DD-r2SCANH with spin-orbit coupling predicts that Ac₂O₂Te (I4/mmm, No. 139) has an Eg^dir − Eg (DD-r2SCANH) of 0.07 eV.

DD-r2SCANH with spin-orbit coupling gives GeBrF (Pna2₁, No. 33) an Eg^dir − Eg (DD-r2SCANH) of 0.13 eV.